Simulation summary

Crystal; Symmetry; System; Functional; Electron affinity [eV]
orthorhombic barium aluminum selenide BaAl2Se4(011) surface; Cccm; terminated by 2 Se, with BaAl2 beneath, from the bulk band edges; r2SCAN+rVV10; 2.90
monoclinic lanthanum yttrium oxide La11Y5O24(011) surface; C2; terminated by 3 O, with 3 O and O beneath, from the bulk band edges; DFT-HSE06; 1.39